The (100) surface of Hg2ZnSTe2 (space group I-4m2) (10.9 Å film) was studied in HSEsol (remark: doubtful: it includes the strain energy of another functional's geometry), where its surface energy σ equals 0.2 J/m2.
Within DFT-LDA, the (11-20) surface of scandium polonide (ScPo) (space group #194) (6.0 Å film) is found to have a surface energy σ of 0.6 J/m2.